half-Heusler MgCuBi
functional: GGA-PBE
cell volume per atom: 22 Å^3/atom

KLa2Pa2As5 (R-3m), (0001) surface
functional: GGA-PBE
surface energy: 0.4 J/m2

delafossite AgLuO2 (R-3m)
functional: r²SCAN
magnetization M: 0.0 μB per atom

Ba2SbH (#166), (10-11) facet
functional: r²SCAN+rVV10
remark: perhaps lowered by a distortion
surface energy: 0.4 J/m2

Th3CO3Se (#160)
functional: r²SCAN+rVV10
cell volume per atom: 18 Å^3/atom

Pb5Bi3Te10 (#164)
functional: r²SCAN
cell volume per atom: 36 Å^3/atom

LaIrAgSn2 (P4/nmm), (001) surface
functional: learned potential, on a structure that it relaxed and DFT didn't
carbon adatom adsorption energy E_ad predicted by an ML potential on its own relaxed structure: 3.08 eV
CH3 adsorption energy from relaxation with a machine-learned potential: 0.93 eV
MLP-predicted E_ad of C minus that of CH3 on the MLP-relaxed structure: 2.15 eV

BaIrB (#194)
functional: r²SCAN
formation energy: -0.3 eV per atom